rev-vdW-DF2 run on SiH2Cl2 adsorbed on Ru/Si-terminated CsCl-type RuSi(110) precovered with 16.5 Ru per nm², cell cross-section 0.97 nm^2 (remark: the program warned about an electronic state; an adsorbed state may be short-lived; it may split as it lands) finished: shortest bond from adsorbate Cl to surface Ru = 2.53 Å, Cl-Si bond length within the adsorbate = 2.09 Å, longest Si-H bond length within the adsorbate = 1.49 Å